Formula, Space group, Case, Theory, Remark, "log₁₀ c_eq (dissolved B atoms per host atom, T = 100 °C)", "log₁₀ c_eq (dissolved B atoms per host atom, T = 400 °C)", "log₁₀ c_eq (dissolved B atoms per host atom, T = 800 °C)"
Mo3Si, Pm-3n, "interstitial B, under 1 bar each of B2H6 and H2, if no compound forms", RPBE on rescaled r²SCAN geometries, not checked against measurements, -36.3, -17.5, -8.7